First-principles data

Formula & Space group & System & Functional & Remark & Result \\
\hline
TaMo$_{2}$ & Fd$\bar{3}$m & in the unit cell of TaV$_{2}$ & DFT (r2SCAN) & - & density of states within about 0.2 eV of the Fermi level 0.980 states/eV per atom; shear modulus (Hill average) 71.85 GPa; Young's modulus (Hill average) 203.3 GPa; elastic constant C11 464.3 GPa; elastic constant C12 362.1 GPa; elastic constant C44 90.30 GPa \\
ZrHf4Co & P4/mmm & -1.2% uniaxial strain along [001] & r2SCAN+SOC & - & density of states within about 0.2 eV of the Fermi level 1.043 states/eV per atom \\
TaB3 & R-3m & - & DFT (r2SCAN) & - & density of states within about 0.2 eV of the Fermi level 0.076 states/eV per atom \\
MnRu$_{2}$Li & Fm$\bar{3}$m & - & DFT (r2SCAN) & not the ground state; doubtful & density of states within about 0.2 eV of the Fermi level 0.958 states/eV per atom; mean Fermi velocity 4.067 10⁵ m/s; spin polarisation near the Fermi level 42.01 %; shear modulus (Hill average) 27.57 GPa; Young's modulus (Hill average) 77.93 GPa; elastic constant C11 154.1 GPa \\
SrPdSn2 & Cmcm & - & HSEsol & - & density of states within about 0.2 eV of the Fermi level 0.331 states/eV per atom; shear modulus (Hill average) 28.54 GPa; Young's modulus (Hill average) 74.95 GPa; Poisson's ratio (Hill average) 0.313; longitudinal speed of sound in a polycrystal 3.849 km/s; transverse speed of sound in a polycrystal 2.007 km/s \\
Cu$_{4}$N & Pm$\bar{3}$m & in the unit cell of Co$_{4}$N & r2SCAN+SOC & - & density of states within about 0.2 eV of the Fermi level 0.294 states/eV per atom \\
anti-CdI2-type Ti$_{2}$O & P$\bar{3}$m1 & uniaxial strain ε = -1% along [1$\bar{1}$00] & SCAN & - & density of states within about 0.2 eV of the Fermi level 0.330 states/eV per atom; mean Fermi velocity 4.196 10⁵ m/s \\
Ni3Sn-type Ni$_{3}$In & - & pressurized to 8 GPa & hybrid DFT (HSE06) & - & density of states within about 0.2 eV of the Fermi level 0.369 states/eV per atom; spin polarisation near the Fermi level -28.76 %; largest spin moment on one atom 0.632 μB \\
SnGePb$_{8}$ & Imm2 & - & revTPSS & - & density of states within about 0.2 eV of the Fermi level 0.248 states/eV per atom \\
Zr3IrCoNiAl3 & P-6 & +3.6% biaxial strain in the (0001) plane & hybrid DFT (HSE06) & - & density of states within about 0.2 eV of the Fermi level 0.274 states/eV per atom \\
Mn$_{2}$Fe$_{2}$Ge$_{2}$N & C2/m & - & DFT (r2SCAN) & - & density of states within about 0.2 eV of the Fermi level 0.548 states/eV per atom; spin polarisation near the Fermi level -20.26 %; largest spin moment on one atom 2.250 μB \\
TaNbPd6 & P-6m2 & +2% biaxial strain in the (11-20) plane, other dimensions held & BEEF-vdW & - & density of states within about 0.2 eV of the Fermi level 0.536 states/eV per atom \\